Formula & Symmetry & System & Functional & ⟨δ⟩ relative to Ir metal [mm/s] \\
\hline
orthorhombic Ir5CoFe4 & Pmmm & 193Ir Mössbauer spectroscopy & r2SCAN meta-GGA & 0.43 \\
Fe2Ir3 & R-3m & 193Ir Mössbauer spectrum & r2SCAN meta-GGA & 0.43 \\
Y3MgIr3Zn2 & Amm2 & 193Ir Mössbauer spectrum & r2SCAN meta-GGA & 1.89 \\
tetragonal Ir5Mg3B2 & P4/mbm & 193Ir Mössbauer spectroscopy & r2SCAN meta-GGA & -0.30 \\
tetragonal Ir8Cr & I4/mmm & 193Ir Mössbauer spectroscopy & r2SCAN meta-GGA & 0.29 \\
orthorhombic PdIr5Sc6 & Cmmm & 193Ir Mössbauer spectroscopy & r2SCAN meta-GGA & 1.27 \\
tetragonal Ir3NiMg2Ge4 & P-4m2 & 193Ir Mössbauer spectroscopy & r2SCAN meta-GGA & 0.50 \\
Ti6NbIr5 & Cmmm & 193Ir Mössbauer spectrum & r2SCAN meta-GGA & 1.36 \\
Ru5Ir3 & Pmm2 & 193Ir Mössbauer spectrum & r2SCAN meta-GGA & 0.45 \\
monoclinic In7Ir4Ca3 & C2/m & 193Ir Mössbauer spectroscopy & r2SCAN meta-GGA & 0.29 \\
orthorhombic Ir3CeSi2 & Imma & 193Ir Mössbauer spectroscopy & r2SCAN meta-GGA & -0.24 \\
orthorhombic Pt3Ir3Ti2 & Pmmm & 193Ir Mössbauer spectroscopy & r2SCAN meta-GGA & 0.31 \\
monoclinic Ir6CrV3 & P2_1/m & 193Ir Mössbauer spectroscopy & r2SCAN meta-GGA & 0.99 \\
Mo4Rh2Ir3 & C2/m & 193Ir Mössbauer spectrum & r2SCAN meta-GGA & 1.08 \\
monoclinic Ir3Ni7Si4 & C2/m & 193Ir Mössbauer spectroscopy & r2SCAN meta-GGA & -0.62 \\
orthorhombic Ir3Rh3Nb2 & Pmmm & 193Ir Mössbauer spectroscopy & r2SCAN meta-GGA & 0.85 \\
orthorhombic Ir3Co3Nb2 & Pmmm & 193Ir Mössbauer spectroscopy & r2SCAN meta-GGA & 1.12 \\
rhombohedral ZnIr4Zr2Sc & R-3m & 193Ir Mössbauer spectroscopy & r2SCAN meta-GGA & 0.78 \\
monoclinic Ir7Rh3 & C2/m & 193Ir Mössbauer spectroscopy & r2SCAN meta-GGA & 0.28 \\
MgRuIr6 & P4/mmm & 193Ir Mössbauer spectrum & r2SCAN meta-GGA & 0.38 \\
cubic Ir5PdS8 & F-43m & 193Ir Mössbauer spectroscopy & r2SCAN meta-GGA & -0.47 \\
Y2Rh2Ir3B4 & Fmmm & 193Ir Mössbauer spectrum & r2SCAN meta-GGA & 0.84 \\
tetragonal Al4GaIr3La2 & P-4m2 & 193Ir Mössbauer spectroscopy & r2SCAN meta-GGA & 1.27 \\
tetragonal Ir9Rh2Ni & P4/mmm & 193Ir Mössbauer spectroscopy & r2SCAN meta-GGA & 0.26 \\